| crystal | symmetry | system | functional | result |
|---|---|---|---|---|
| Ga3PtTa2 | #166 | - | r²SCAN+SOC | mean density of states in a window of roughly ±0.2 eV centred on EF 0.372 states/eV per atom |
| Zr4GeSi | I422 | - | GGA-PBEsol | average volume per atom 19.1 Å³ per atom |
| Hf2PbC | P63/mmc | -0.75% biaxial strain in the (0001) plane | GGA-PBEsol | lowest ω_opt(Γ) (< 0 if imaginary) 44.60 cm⁻¹ |
| Ru3ScC | #221 | - | GGA-PBEsol | mean density of states in a window of roughly ±0.2 eV centred on EF 0.724 states/eV per atom; polarization-averaged intraband plasma energy 4.178 eV; product of resistivity and electron mean free path, averaged over directions 12.77 10⁻¹⁶ Ω m² |
| ordered Ba0.75Ca0.25 | #139 | on the lattice of Ba3Sr | DFT-LDA | theoretical energy gap 0.00 eV |
| Sr2CdO3 | Imm2 | +2.4% biaxial strain in the (001) plane | DSH | theoretical energy gap 3.72 eV |
| BaPH | #160 | - | PBEsol on HSE06 bands + spin-orbit coupling | electron mobility (directional average, 300 K) 42.80 cm2/V·s; basal-plane electron mobility at 300 K 40.35 cm2/V·s; c-axis electron mobility μn (300 K) 47.70 cm2/V·s; hole mobility μh at 300 K (averaged over directions) 51.05 cm2/V·s; 300 K ab-plane hole mobility μh 53.44 cm2/V·s; hole mobility along the c axis at 300 K 46.27 cm2/V·s |
| Al4N3P | #156 | on the lattice of Ga4N3P | r²SCAN | mean distance to the closest neighbouring atom 1.981 Å; average distance from the Al site to the atoms in its nearest-neighbour shell 1.988 Å |